Relaxed structures from a DFT study of Ni on Ga's site at the Ga core of the 30° Shockley partial in GaP (F-43m)

They can include metastable forms and reference structures, such as a clean host or a free molecule. Learned potentials proposed many of the starting structures, and made any amorphous part.

The defect in the dipole's cell (Ga287NiP288, charge -2, net moment 1 μB), relaxed in r2SCAN:
576
Lattice="20.6184 -18.908 0.9328 19.5518 18.908 -0.8187 0 0 15.4207" pbc="T T T"
P 12.015 9.047 -0.343
Ga 27.632 9.823 -0.271
P 16.536 5.896 -0.172
Ga 25.463 6.656 -0.186
P 18.743 9.032 -0.153
P 25.418 9.022 -0.195
Ga 14.261 9.827 -0.222
P 14.285 12.191 -0.198
P 21.074 2.742 -0.061
Ga 16.6 3.539 -0.108
Ga 23.301 3.521 -0.081
P 23.232 5.884 -0.137
Ga 18.771 6.672 -0.139
Ga 20.974 9.811 -0.146
P 20.972 12.174 -0.114
Ga 16.528 12.974 -0.125
Ga 23.195 12.956 -0.141
P 23.214 15.319 -0.07
Ga 21.185 0.385 0.048
P 16.59 15.333 -0.044
Ga 18.83 16.134 -0.017
P 12.466 -0.439 0.131
Ga 14.623 0.395 0.05
Ga 25.828 -2.733 0.232
Ga 12.49 -2.807 0.275
P 28.167 -6.667 0.388
P 30.423 -3.444 0.387
Ga 10.316 -6.06 0.452
Ga 30.407 -5.823 0.48
P 10.343 -3.742 0.457
P 8.07 -6.738 0.574
Ga 5.866 -2.788 0.691
Ga 32.688 -2.683 0.822
P 5.912 -0.409 0.833
Ga 3.761 0.423 0.931
P 39.638 -0.406 1.059
Ga 37.431 0.397 1.111
P 32.85 -0.343 1.212
P 4.058 2.773 1.155
Ga 6.327 3.542 1.221
P 6.383 5.906 1.319
Ga 33.054 3.582 1.405
P 30.826 2.917 1.467
P 33.178 5.941 1.46
Ga 8.638 6.666 1.499
P 9.21 -0.601 1.626
P 10.985 2.698 1.625
Ga 28.79 6.71 1.561
P 28.742 9.071 1.638
Ga 10.894 9.866 1.559
Ga 13.213 3.531 1.733
Ga 26.633 3.511 1.747
P 13.162 5.893 1.659
P 26.575 5.89 1.73
Ga 15.403 6.678 1.741
P 15.387 9.04 1.719
Ga 24.311 9.804 1.739
P 17.725 2.747 1.843
P 19.889 5.887 1.797
Ga 22.119 6.664 1.788
P 22.085 9.026 1.778
Ga 17.626 9.82 1.772
P 17.638 12.182 1.804
P 24.298 12.166 1.769
Ga 19.87 12.968 1.823
P 28.889 -0.388 1.884
Ga 24.539 0.392 1.938
P 24.403 2.746 1.855
Ga 19.954 3.528 1.854
P 19.919 15.33 1.902
Ga 22.146 16.129 1.886
P 15.652 -0.399 2.029
P 22.323 -0.405 1.977
Ga 11.302 0.371 1.99
Ga 17.863 0.392 1.99
P 18.001 -16.142 2.111
Ga 20.221 -15.346 2.085
P 20.231 -3.546 2.107
Ga 15.776 -2.759 2.131
Ga 22.456 -2.759 2.109
P 20.29 -12.984 2.161
Ga 15.832 -12.197 2.215
Ga 22.519 -12.198 2.174
P 15.859 -9.834 2.242
P 22.546 -9.836 2.202
Ga 18.076 -9.051 2.201
Ga 24.781 -9.05 2.246
P 18.063 -6.689 2.186
P 24.776 -6.689 2.22
Ga 20.285 -5.905 2.171
P 13.571 -3.561 2.219
P 26.974 -3.533 2.198
Ga 29.206 -2.691 2.24
Ga 30.922 0.707 2.202
Ga 13.609 -5.923 2.261
Ga 27.012 -5.89 2.289
Ga 9.191 -2.886 2.312
P 29.278 -9.862 2.392
Ga 11.413 -9.081 2.366
P 11.404 -6.726 2.4
P 31.532 -6.664 2.443
Ga 6.961 -5.962 2.515
P 6.975 -3.607 2.566
Ga 7.223 0.387 2.647
Ga 33.784 -5.903 2.651
P 33.835 -3.543 2.73
Ga 36.098 -2.771 2.824
P 2.731 -0.408 2.862
Ga 0.532 0.403 2.914
P 36.327 -0.413 3.02
Ga 34.127 0.374 3.105
P 7.499 2.712 3.137
P 34.212 2.761 3.288
Ga 32.081 6.706 3.409
Ga 9.778 3.447 3.478
Ga 29.906 3.676 3.482
P 9.774 5.838 3.458
P 29.847 6.011 3.528
P 12.015 9.046 3.513
Ga 12.013 6.667 3.562
Ga 25.464 6.669 3.649
Ga 14.259 9.831 3.634
Ga 27.638 9.831 3.576
P 14.351 2.742 3.703
P 27.726 2.762 3.704
P 16.53 5.89 3.684
P 23.235 5.888 3.716
Ga 18.767 6.67 3.717
P 18.744 9.032 3.702
P 25.421 9.034 3.659
Ga 20.976 9.814 3.708
P 14.278 12.197 3.659
P 20.983 12.179 3.739
Ga 16.521 12.974 3.733
Ga 23.209 12.966 3.713
Ga 27.808 0.387 3.824
P 21.072 2.744 3.795
Ga 16.59 3.529 3.751
Ga 23.293 3.526 3.769
P 16.575 15.334 3.819
P 23.258 15.333 3.782
Ga 18.813 16.132 3.842
P 19.002 -0.402 3.912
P 25.608 -0.402 3.908
Ga 14.478 0.39 3.927
Ga 21.211 0.387 3.894
P 21.329 -16.138 4.006
Ga 16.87 -15.354 4.048
Ga 23.566 -15.341 4.021
Ga 19.112 -2.76 4.025
P 12.239 -0.416 4.03
P 16.95 -12.987 4.125
P 23.638 -12.98 4.104
Ga 19.169 -12.201 4.096
P 19.193 -9.836 4.126
Ga 21.419 -9.051 4.125
P 21.408 -6.69 4.108
Ga 16.948 -5.91 4.115
Ga 23.64 -5.906 4.132
P 16.899 -3.55 4.056
P 23.587 -3.549 4.06
Ga 12.439 -2.772 4.135
Ga 25.819 -2.748 4.092
Ga 25.88 -12.198 4.169
P 25.914 -9.831 4.187
Ga 14.748 -9.059 4.18
P 14.735 -6.7 4.174
P 28.171 -6.665 4.242
P 30.441 -3.443 4.239
P 12.54 -9.851 4.264
Ga 28.158 -9.04 4.292
Ga 10.263 -5.906 4.315
Ga 30.413 -5.825 4.334
P 10.223 -3.514 4.327
P 8.061 -6.718 4.432
Ga 5.937 -2.789 4.541
P 6.179 -0.42 4.641
Ga 32.729 -2.725 4.665
Ga 31.004 0.641 4.69
Ga 3.936 0.396 4.753
P 39.577 -0.407 4.929
Ga 37.373 0.399 4.991
P 4.089 2.76 4.999
P 33.054 -0.409 5.055
Ga 6.346 3.532 5.061
P 6.393 5.9 5.163
Ga 33.173 3.601 5.257
P 33.2 5.953 5.324
Ga 8.642 6.665 5.348
P 30.976 2.881 5.408
Ga 10.894 9.867 5.414
P 10.943 2.674 5.502
P 13.151 5.877 5.519
Ga 28.764 6.723 5.483
P 28.74 9.074 5.497
Ga 13.193 3.507 5.598
Ga 26.619 3.535 5.618
P 26.558 5.901 5.584
Ga 15.396 6.669 5.596
Ga 22.119 6.664 5.642
P 15.384 9.034 5.572
P 22.082 9.025 5.633
Ga 17.624 9.816 5.626
Ga 24.307 9.801 5.596
P 24.292 12.161 5.631
P 29.069 -0.335 5.73
P 17.728 2.747 5.697
P 24.401 2.747 5.706
Ga 19.955 3.528 5.711
P 19.89 5.887 5.652
P 17.64 12.178 5.655
Ga 19.873 12.967 5.674
P 19.925 15.33 5.747
Ga 22.153 16.134 5.726
P 15.671 -0.405 5.83
P 22.301 -0.405 5.847
Ga 17.876 0.39 5.814
Ga 24.508 0.388 5.821
Ga 20.211 -15.344 5.939
P 17.985 -16.14 5.962
P 20.286 -12.982 6.016
Ga 22.515 -12.191 6.03
P 18.062 -6.687 6.047
Ga 20.285 -5.904 6.03
P 13.573 -3.568 6.043
P 20.229 -3.546 5.968
Ga 15.777 -2.764 5.971
Ga 22.453 -2.76 5.969
Ga 11.163 0.359 6.024
Ga 15.856 -12.187 6.07
P 15.864 -9.827 6.102
P 22.547 -9.829 6.057
Ga 18.081 -9.047 6.059
Ga 24.784 -9.044 6.102
P 24.784 -6.68 6.075
Ga 13.613 -5.929 6.102
Ga 27.024 -5.878 6.143
P 26.997 -3.515 6.051
Ga 29.237 -2.664 6.087
P 29.28 -9.863 6.245
Ga 11.417 -9.088 6.192
P 11.405 -6.735 6.192
P 31.53 -6.664 6.3
Ga 6.954 -5.972 6.383
Ga 9.159 -2.882 6.372
Ga 33.782 -5.903 6.516
P 6.951 -3.622 6.46
P 33.827 -3.543 6.609
Ga 36.087 -2.763 6.691
P 2.764 -0.401 6.654
Ga 0.559 0.403 6.722
Ga 7.087 0.406 6.689
P 36.269 -0.402 6.916
Ga 34.053 0.42 7.03
P 7.461 2.738 7.013
P 9.161 -0.594 7.05
P 34.233 2.784 7.172
Ga 9.756 3.464 7.346
P 9.765 5.849 7.316
Ga 32.086 6.715 7.276
Ga 29.904 3.584 7.38
P 29.87 5.947 7.39
Ga 12.009 6.669 7.417
P 12.015 9.047 7.368
Ga 27.628 9.82 7.44
P 16.536 5.896 7.539
Ga 25.454 6.662 7.523
P 25.415 9.024 7.516
Ga 14.262 9.826 7.488
P 14.286 12.19 7.512
Ga 27.888 0.423 7.624
P 14.372 2.742 7.557
P 27.713 2.774 7.557
Ga 16.599 3.539 7.604
Ga 23.299 3.525 7.633
P 23.229 5.885 7.574
Ga 18.771 6.672 7.573
P 18.742 9.033 7.558
Ga 20.973 9.812 7.565
P 20.971 12.174 7.597
Ga 16.529 12.972 7.585
Ga 23.194 12.956 7.57
P 23.214 15.319 7.641
P 25.667 -0.39 7.736
P 21.075 2.742 7.652
P 16.593 15.331 7.666
Ga 18.833 16.132 7.693
P 21.339 -16.138 7.847
P 12.463 -0.44 7.841
P 18.967 -0.4 7.775
Ga 14.62 0.394 7.761
Ga 21.185 0.384 7.76
Ga 16.896 -15.349 7.916
Ga 23.576 -15.343 7.862
P 16.883 -3.544 7.913
P 23.597 -3.541 7.914
Ga 19.1 -2.757 7.883
Ga 25.831 -2.74 7.941
P 16.956 -12.984 7.986
P 23.641 -12.981 7.951
Ga 19.175 -12.198 7.955
Ga 25.885 -12.207 8.018
P 19.198 -9.834 7.982
P 25.915 -9.838 8.04
Ga 14.742 -9.055 8.039
Ga 21.424 -9.048 7.982
P 14.721 -6.693 8.032
P 21.414 -6.686 7.963
Ga 16.938 -5.906 7.972
Ga 23.646 -5.9 7.987
Ga 12.488 -2.807 7.986
P 12.524 -9.831 8.123
Ga 28.158 -9.044 8.146
P 28.168 -6.668 8.099
P 30.427 -3.446 8.099
Ga 10.315 -6.06 8.163
Ga 30.408 -5.827 8.191
P 10.341 -3.742 8.168
P 8.07 -6.741 8.286
Ga 5.866 -2.786 8.403
Ga 32.697 -2.695 8.532
P 5.913 -0.408 8.544
Ga 3.763 0.423 8.641
P 39.644 -0.408 8.767
Ga 37.439 0.395 8.82
P 32.872 -0.356 8.92
P 4.057 2.774 8.864
Ga 6.327 3.542 8.931
P 6.383 5.906 9.029
Ga 33.162 3.59 9.138
P 33.197 5.945 9.186
Ga 8.637 6.665 9.209
P 9.207 -0.601 9.34
P 10.983 2.697 9.335
P 30.955 2.883 9.317
Ga 28.773 6.711 9.343
P 28.744 9.065 9.349
Ga 10.894 9.865 9.27
Ga 13.212 3.53 9.444
P 13.162 5.893 9.37
P 26.566 5.895 9.446
P 15.387 9.04 9.43
Ga 26.64 3.53 9.519
P 19.89 5.887 9.509
Ga 15.402 6.678 9.451
Ga 22.121 6.664 9.505
P 22.084 9.026 9.489
Ga 17.625 9.82 9.483
Ga 24.31 9.803 9.455
P 17.638 12.182 9.515
P 24.297 12.165 9.48
Ga 19.87 12.968 9.534
P 28.888 -0.386 9.6
P 17.728 2.747 9.555
P 24.418 2.747 9.565
Ga 19.957 3.528 9.57
P 19.919 15.33 9.614
Ga 22.145 16.13 9.596
P 15.651 -0.4 9.74
P 22.328 -0.402 9.689
Ga 11.299 0.37 9.701
Ga 17.863 0.391 9.702
Ga 24.547 0.389 9.659
P 18.017 -16.144 9.816
Ga 20.233 -15.346 9.791
P 20.233 -3.543 9.818
Ga 15.775 -2.76 9.842
Ga 22.459 -2.757 9.822
P 20.293 -12.984 9.872
Ga 15.854 -12.191 9.93
Ga 22.521 -12.197 9.884
P 22.547 -9.834 9.912
Ga 18.081 -9.048 9.913
P 18.064 -6.687 9.897
P 24.777 -6.688 9.93
Ga 20.287 -5.902 9.882
P 13.57 -3.562 9.93
P 26.975 -3.532 9.911
P 15.864 -9.83 9.955
Ga 24.782 -9.05 9.956
Ga 13.609 -5.925 9.973
Ga 27.014 -5.89 10
Ga 9.189 -2.885 10.024
Ga 29.208 -2.697 9.952
Ga 30.949 0.625 9.96
P 29.278 -9.862 10.102
Ga 11.418 -9.085 10.086
P 11.403 -6.73 10.109
P 31.532 -6.664 10.155
Ga 6.96 -5.963 10.227
P 6.974 -3.608 10.277
Ga 33.786 -5.906 10.362
P 33.839 -3.548 10.442
Ga 7.223 0.386 10.362
Ga 36.103 -2.775 10.535
P 2.732 -0.407 10.573
Ga 0.533 0.403 10.626
P 36.342 -0.42 10.73
Ga 34.146 0.366 10.818
P 7.497 2.712 10.848
P 34.263 2.748 11.013
Ga 32.091 6.706 11.144
Ga 9.776 3.447 11.188
P 9.773 5.838 11.169
P 12.015 9.045 11.224
Ga 29.942 3.668 11.314
P 29.861 6.002 11.272
Ga 12.013 6.667 11.272
Ga 14.259 9.831 11.345
Ga 27.642 9.824 11.3
P 14.351 2.742 11.413
P 27.75 2.764 11.438
P 16.53 5.89 11.395
P 23.241 5.887 11.43
Ga 18.767 6.67 11.429
Ga 25.47 6.665 11.392
P 18.744 9.032 11.412
P 25.423 9.031 11.372
Ga 20.976 9.814 11.421
P 14.278 12.197 11.371
Ga 16.521 12.973 11.445
Ga 23.208 12.966 11.424
P 21.087 2.745 11.506
Ga 16.59 3.529 11.462
Ga 23.314 3.525 11.496
P 20.982 12.179 11.45
P 16.574 15.333 11.533
P 23.257 15.334 11.493
P 19.005 -0.4 11.622
P 25.617 -0.399 11.625
Ga 14.477 0.39 11.639
Ga 21.216 0.388 11.608
Ga 27.822 0.388 11.558
Ga 18.812 16.132 11.554
P 21.33 -16.137 11.718
Ga 23.567 -15.341 11.732
Ga 19.114 -2.758 11.737
P 12.236 -0.417 11.742
Ga 16.903 -15.354 11.76
P 16.957 -12.987 11.842
P 23.638 -12.979 11.815
Ga 19.173 -12.199 11.808
P 19.196 -9.834 11.837
Ga 21.421 -9.049 11.836
P 21.409 -6.688 11.818
Ga 16.949 -5.909 11.827
Ga 23.641 -5.904 11.843
P 16.9 -3.549 11.766
P 23.589 -3.546 11.772
Ga 12.438 -2.773 11.846
Ga 25.822 -2.745 11.807
Ga 25.88 -12.198 11.88
P 25.914 -9.831 11.897
Ga 14.751 -9.058 11.896
P 14.736 -6.699 11.885
P 12.543 -9.851 11.981
Ga 28.158 -9.04 12.003
P 28.171 -6.664 11.954
Ga 10.263 -5.907 12.027
Ga 30.412 -5.821 12.044
P 10.222 -3.515 12.037
P 30.439 -3.439 11.952
P 8.063 -6.723 12.14
Ga 5.935 -2.789 12.251
Ga 32.731 -2.72 12.375
P 6.176 -0.42 12.353
Ga 31.03 0.681 12.438
Ga 3.933 0.396 12.466
P 39.578 -0.407 12.64
Ga 37.375 0.4 12.707
P 4.086 2.761 12.711
P 33.065 -0.41 12.764
Ga 6.344 3.532 12.771
P 6.392 5.9 12.874
Ga 33.14 3.582 12.951
P 33.194 5.941 13.05
Ga 8.642 6.666 13.058
Ga 10.893 9.868 13.124
P 10.942 2.674 13.213
P 30.976 2.87 13.226
P 13.151 5.877 13.229
P 28.745 9.068 13.212
Ga 13.193 3.507 13.308
P 26.578 5.892 13.305
Ga 15.395 6.669 13.306
Ga 28.798 6.707 13.265
P 15.384 9.034 13.282
P 22.084 9.024 13.343
Ga 17.624 9.816 13.337
Ga 24.31 9.8 13.31
P 24.292 12.16 13.34
P 17.731 2.748 13.405
P 24.431 2.75 13.427
Ga 19.959 3.528 13.419
Ga 26.677 3.52 13.408
P 19.891 5.887 13.361
Ga 22.122 6.663 13.356
P 17.64 12.178 13.367
Ga 19.872 12.967 13.385
Ga 22.151 16.135 13.437
P 15.673 -0.404 13.539
P 29.085 -0.321 13.455
Ga 17.878 0.391 13.524
Ga 24.516 0.393 13.543
P 19.924 15.33 13.458
P 22.308 -0.404 13.558
P 17.991 -16.14 13.685
Ga 20.213 -15.345 13.655
P 20.286 -12.982 13.729
Ga 22.515 -12.191 13.741
Ga 20.285 -5.904 13.74
P 20.23 -3.545 13.679
Ga 15.778 -2.763 13.682
Ga 22.454 -2.758 13.681
Ga 11.166 0.36 13.739
Ga 15.842 -12.192 13.785
P 15.864 -9.83 13.815
P 22.547 -9.829 13.767
Ga 18.079 -9.048 13.77
Ga 24.784 -9.043 13.813
P 18.063 -6.687 13.757
P 24.784 -6.68 13.786
Ga 13.614 -5.927 13.814
P 13.575 -3.566 13.753
P 26.997 -3.513 13.764
Ga 29.232 -2.648 13.797
Ga 11.416 -9.086 13.913
P 11.407 -6.732 13.902
Ga 27.023 -5.875 13.854
P 29.28 -9.862 13.955
P 31.529 -6.662 14.011
Ga 6.955 -5.973 14.092
Ga 9.158 -2.885 14.083
Ga 33.78 -5.9 14.228
P 6.951 -3.624 14.169
P 33.823 -3.541 14.322
Ga 36.083 -2.759 14.402
P 2.76 -0.401 14.366
Ga 0.556 0.403 14.436
Ga 7.084 0.407 14.399
P 36.263 -0.399 14.629
Ga 34.046 0.433 14.745
P 7.461 2.739 14.723
P 9.159 -0.594 14.763
P 34.213 2.792 14.885
Ni 29.876 3.609 15.014
P 9.765 5.849 15.027
Ga 32.02 6.706 14.984
Ga 9.756 3.465 15.056
P 29.877 5.827 15.116
Ga 12.01 6.67 15.127
Ga 27.888 0.485 15.339
P 14.373 2.742 15.266
P 27.842 2.814 15.311
P 18.968 -0.399 15.484
P 25.677 -0.388 15.451
P 21.336 -16.138 15.564
Ga 16.873 -15.351 15.631
Ga 23.574 -15.343 15.576
P 16.885 -3.542 15.623
P 23.596 -3.543 15.624
Ga 19.101 -2.756 15.592
P 16.951 -12.986 15.698
P 23.64 -12.982 15.662
Ga 19.168 -12.2 15.666
Ga 25.884 -12.207 15.728
P 19.196 -9.836 15.693
Ga 14.736 -9.052 15.75
Ga 21.421 -9.049 15.693
P 14.724 -6.689 15.743
P 21.412 -6.688 15.673
Ga 16.939 -5.903 15.683
Ga 23.643 -5.901 15.697
P 12.526 -9.828 15.835
P 25.914 -9.838 15.751
Ga 28.157 -9.043 15.857
